First-principles data

compound  space group  case  theory  result
Lu3O4At  P4/mmm, #123  -  HSE06  reflectance R at λ = 589 nm 13.97 %; index of refraction n for 589 nm light 2.193; k (589 nm) 0.000; index of refraction n for 193 nm light 2.387; k (193 nm) 1.020
MgCd2Zn2O5  I-4m2, #119  +1.6% isotropic strain within the (001) plane  r2SCAN  a 3.398 Å; c-axis lattice parameter 23.57 Å; density 5.612 g/cm³; mean distance to the closest neighbouring atom 2.030 Å; min. Cd–1NN distance 2.198 Å; longest Cd–neighbour distance in the first coordination sphere 2.200 Å